{"formula": "barium calcium indium antimonide Ba2CaIn2Sb4", "sg": "C2/m", "case": "(010) slab, film thickness 5.1 Å", "xc": "DFT-r2SCAN", "mean distance to the nearest neighbour [Å]": 3.043, "distance between the film's outermost nuclei [Å]": 2.871, "shortest distance between two atoms [Å]": 2.801}